tetragonal B₂CLuNi₂(100) surface in I4/mmm (3.4 Å slab) was studied in DFT-PBE (remark: doubtful: it includes the strain energy of another functional's geometry), where its γ_surf equals 2.35 J/m2.
O3-LiMoO₂(112̄0) surface (6.9 Å slab) was studied in DFT-PBEsol (remark: doubtful), where its density of states N(E) averaged over approximately EF ± 0.2 eV equals 0.169 states/eV per atom.
Within DFT (r2SCAN), a neutral gallium self-interstitial in monoclinic Al₅GaP₂Sb₄ in Cm (36 atoms per supercell, pure elements as reference) (remark: doubtful: it includes the strain energy of another functional's geometry) is found to have a defect formation enthalpy ΔHf of 2.02 eV.
Within DFT-PBEsol, orthorhombic InPtSn in Pmmn is found to have a formation energy from the elements of -0.50 eV atom⁻¹.
ZnSnO3 in C2/m was studied in DFT-PBE, where its average electron effective mass equals 0.16 m₀.
Within DFT-PBE, the (11-20) surface of ZnSiN2 in R3m (9.3 Å film) is found to have a CBM depth below vacuum of 4.27 eV.
zincblende TeZn(110) surface (13.1 Å slab) was studied in DFT-PBE, where its ⟨dNN⟩ equals 2.634 angstrom, its slab thickness d between the centres of the outermost atoms equals 11.31 angstrom and its shortest interatomic distance d_min equals 2.609 angstrom.
Within DFT-PBEsol, a neutral nitrogen vacancy in hexagonal GaN (biaxially strained by +2% in the (0001) plane, cell of 36 atoms) (remark: doubtful) is found to have a net magnetic moment of the simulation cell (spin only) of 0.481 Bohr magnetons and a maximum spin magnetic moment on a single atom of 0.017 Bohr magnetons.